Calculated properties

According to HSE06 hybrid DFT, Li₂CaBr₄(010) surface (C2/m) (8.5 Å slab) has a surface energy σ of 0.2 J/m². At the HSE06 hybrid DFT level, KAs(001) surface (P2₁2₁2₁) (17.3 Å slab) shows a surface energy σ of 0.2 J/m². According to DFT (PBEsol), MoRu₂Ni₂(110) surface (I4mm) (3.7 Å slab) has a surface energy σ of 2.8 J/m². At the r2SCAN+SOC level, the (001) surface of Ti2W2C3 (C2/m) (15.4 Å film) (remark: doubtful: it includes the strain energy of another functional's geometry) shows a surface energy σ of 2.7 J/m². According to r2SCAN meta-GGA, IrGe(100) surface (Pnma) (8.3 Å slab) has a surface energy σ of 2.3 J/m². According to HISS, La₂S₃(010) surface (C2/m) (6.3 Å slab) (remark: doubtful: it includes the strain energy of another functional's geometry) has a surface energy σ of 0.5 J/m². At the SevenNet-l3i5 (machine-learned potential) level, the (100) surface of SrLaGaO4 (I4mm) (9.6 Å film) shows a surface energy σ of 0.9 J/m². At the HSE06 hybrid DFT level, BeCd₂SeTe₂(010) surface (Imm2) (4.3 Å slab) shows a surface energy σ of 0.2 J/m². According to rev-vdW-DF2, RbSnCl₃(010) surface (Amm2) (15.2 Å slab) (remark: doubtful: it includes the strain energy of another functional's geometry) has a surface energy σ of 0.0 J/m². According to r2SCAN+SOC, ScHfP₂(110) surface (I4₁/amd) (9.2 Å slab) has a surface energy σ of 1.7 J/m². At the rev-vdW-DF2 level, the (110) surface of KNa2Sb (Fm-3m) (10.9 Å film) (remark: doubtful: it includes the strain energy of another functional's geometry) shows a surface energy σ of 0.4 J/m². According to HSE06 hybrid DFT, HfPtNiZn(100) surface (I-4m2) (4.0 Å slab) (remark: doubtful: it includes the strain energy of another functional's geometry) has a surface energy σ of 1.8 J/m².